r2SCAN meta-GGA run on rhombohedral BaClSbSr (space group R3m) finished: lowest optical phonon frequency at Γ (imaginary shown as negative) = 73.33 cm⁻¹
PET-OMAD-S+D3(BJ) (machine-learned potential) run on trigonal MoS3Se5W3 (space group P3m1), (0001) biaxial strain, ε = -2% finished: lowest optical phonon frequency at Γ (imaginary shown as negative) = 21.89 cm⁻¹
DFT (PBEsol) run on orthorhombic AsB4PSb2 (space group Amm2), (010) biaxial strain, ε = +1.5% finished: lowest optical phonon frequency at Γ (imaginary shown as negative) = 93.61 cm⁻¹, average κL at 300 K = 141.4 W/(m K), direction-averaged lattice contribution to the thermal conductivity at 300 K with every element isotopically pure = 165.8 W/(m K)
PET-MAD-S 1.6 (machine-learned potential) run on orthorhombic GePdSr2 (space group Amm2) finished: lowest optical phonon frequency at Γ (imaginary shown as negative) = 62.04 cm⁻¹
PET-OMat-S (machine-learned potential) run on rhombohedral Ga7NP6 (space group R3m) finished: lowest optical phonon frequency at Γ (imaginary shown as negative) = 43.47 cm⁻¹
r2SCAN meta-GGA run on D1a Ni4W, [100] axis strained uniaxially by +2% finished: lowest optical phonon frequency at Γ (imaginary shown as negative) = 177.9 cm⁻¹
HSE06 hybrid DFT run on monoclinic Ag2HgS3SeSi (space group Cm) finished: lowest optical phonon frequency at Γ (imaginary shown as negative) = 26.47 cm⁻¹
DFT (PBEsol) run on rhombohedral CsSeTeY (space group R3m), at the lattice parameters of CsAcSeTe finished: lowest optical phonon frequency at Γ (imaginary shown as negative) = 38.91 cm⁻¹, average ε∞ = 5.867, zero-frequency electronic refractive index (directional average) = 2.422, linear birefringence (e-ray index minus o-ray index) = -0.355